DFT results

crystal	system	method	mean bond length from Co to the ligand's amide N [Å]	mean Co–O(H2O) bond length [Å]	number of hydrogen bonds donated to outer-sphere water molecules	number of HOH···solute hydrogen bonds from the outer waters
[Co(C₄H₄NO₂)(H₂O)₅]+ in water	octahedral, quartet, ligand bound by 1 amide N; ligand, in any protonation state: succinimidate	B3LYP-D4/C-PCM with 12 explicit outer waters	2.184	2.141	8	5